DFT results

RPBE run on (101) twin boundary of C54 TiSi2 with an interstitial H atom, 1 solute atom per 0.80 nm², axes chosen with a < b < c (remark: not checked against measurements) finished: ground-state-site segregation energy from an interstitial site in bulk TiSi2 (negative if energetically favourable) = 0.08 eV